Within r²SCAN, hexagonal Nb₂BS in P6₃/mmc is found to have a lowest principal value of ρe-ph at 300 K from the r2SCAN functional of 17.31 uOhm cm, a resistivity anisotropy ρ_max/ρ_min (r2SCAN) of 1.43, a phonon-limited resistivity at 77 K from the Ziman formula (r2SCAN) of 2.08 uOhm cm, a phonon-limited (1/ρ)(dρ/dT) at T = 300 K of 0.40 % per K, an electron transport lifetime τtr at 300 K (Drude model, r2SCAN) of 10.4 fs and a r2SCAN plasma frequency of 4.95 eV. B2 LuZn in Pm-3m was studied in r²SCAN, where its lowest principal value of ρe-ph at 300 K from the r2SCAN functional equals 19.95 uOhm cm, its resistivity anisotropy ρ_max/ρ_min (r2SCAN) equals 1, its ρph(77 K) from Ziman's resistivity formula equals 3.72 uOhm cm, its temperature coefficient of the phonon-limited resistivity at 300 K in r2SCAN equals 0.35 % per K, its electron transport lifetime τtr at 300 K (Drude model, r2SCAN) equals 9.0 fs and its r2SCAN plasma frequency equals 5.21 eV. rhombohedral TiTa₂C₂ (titanium tantalum carbide) in R-3m was studied in r²SCAN, where its lowest principal value of ρe-ph at 300 K from the r2SCAN functional equals 13.69 uOhm cm, its resistivity anisotropy ρ_max/ρ_min (r2SCAN) equals 1.04, its phonon-limited resistivity at 77 K from the Ziman formula (r2SCAN) equals 1.33 uOhm cm, its temperature coefficient of the phonon-limited resistivity at 300 K in r2SCAN equals 0.46 % per K, its electron mean free time in the Drude model at 300 K equals 24.8 fs and its r2SCAN plasma frequency equals 3.77 eV. Within r²SCAN, beta-nickel monohydride is found to have a lowest principal value of ρe-ph at 300 K from the r2SCAN functional of 5.06 uOhm cm.